Al6MoTi (#123), under biaxial strain of -1.2% in the (001) plane / DFT-LDA / density of states within about 0.2 eV of the Fermi level 0.311 states/eV per atom / energy relative to the unstrained cell 4.545 meV/atom / mean in-plane stress, positive in tension -4.102 GPa
Pb4SnSeTe4 (R3m) / DFT-LDA / volume 30.7 Å³/atom
InO3P (#160) / optB88-vdW / volume 12.2 Å³/atom
CaNiV3O10 (P-1) / DFT (r2SCAN) / magnetic moment 0.20 μB/atom